CsSbTeO$_6$ (space group #74) by DD-RSH-CAM with spin-orbit coupling => calculated excess of the least direct gap over the band gap by DD-RSH-CAM 0.30 eV
γ-indium sesquiselenide by AMSET without the carriers' screening of phonons (r2SCAN's bands fitted to HSE06's, with spin-orbit coupling) => share of polar phonons in the pure crystal's scattering of electrons at 600 K 98 %, ratio of the best axis's peak power factor with electrons at 600 K by AMSET to the worst axis's at that doping 1.0, peak power factor with electrons at 600 K by AMSET along the best axis 4.2 μW/(cm K²), conductivity with 10¹⁹ electrons per cm³ at 600 K by AMSET 113 S/cm, mobility with 10¹⁹ electrons per cm³ at 600 K by AMSET 71 cm²/(V s)
Ti$_2$Cu$_3$ (space group #129), double counting: fixed, kelvin: 600, wavelength: 1550 by r2SCAN+DMFT at 600 K with a fixed double counting, paramagnetic, from the conductivity under 0.5 eV => plasma energy of the conductivity under 0.5 eV by DMFT 3.44 eV
Ga2BiAs (space group I-42d), temperature: 300, mass of: Bi, mass: 121.8 by Boltzmann equation in r2SCAN+rVV10, with Bi's mass set to 121.8 => mean width of the phonons, as a share of their frequency, at 300 K by the Boltzmann equation in r2SCAN, with one element's mass changed 0.69 %, share of the lattice thermal conductivity that is tunnelling between modes at 300 K by the Boltzmann equation in r2SCAN, with one element's mass changed 1.04 %, share of the heat-carrying phonons' scattering that is by four-phonon collisions at 300 K by the Boltzmann equation in r2SCAN, with one element's mass changed 12.0 %, free path beyond which half of the heat is carried at 300 K by the Boltzmann equation in r2SCAN, with one element's mass changed 210.3 nm
RbSeO$_2$F (space group #62) by r2SCAN+rVV10 => density 4.00 g/cm³, energy above competing phases -31 meV/atom, cohesive energy 3.72 eV/atom
RbSc$_3$Se$_4$ (space group #194) by phonons alone in r2SCAN, at 300 K => mean free path of electrons at 300 K in r2SCAN, with any correction for spin-orbit coupling 2.1 nm, phonon-limited resistivity at 300 K in r2SCAN, with any correction for spin-orbit coupling 140.10 μΩ cm
TaNb$_2$B$_2$ (space group #127), (301) surface plane by r2SCAN => work function 4.04 eV
Sr$_2$CaSn$_2$N$_2$ (space group #11) by r2SCAN => density 4.74 g/cm³, energy above competing phases 65 meV/atom, cohesive energy 3.81 eV/atom, states at Fermi level 0.18 per eV per atom
Ho7S8 (space group Fm-3m) by r2SCAN => coherence length without defects in r2SCAN 2495 nm, London penetration depth without defects in r2SCAN 50 nm, product of λ and the phonons' mean square energy in r2SCAN 145 meV², logarithmic mean energy of the phonons that couple 14.0 meV
CsBa2Bi2O7 (space group I4/mmm) by r2SCAN => density 7.41 g/cm³, energy above competing phases 19 meV/atom, cohesive energy 4.27 eV/atom, states at Fermi level 0.10 per eV per atom
PtSi$_3$P$_2$ (space group #1) by time-dependent r2SCAN => main peak of electron energy loss by TDDFT 19.8 eV
Sn2Sb2Se5 (space group Pnma) by HSE06 => calculated band gap 1.02 eV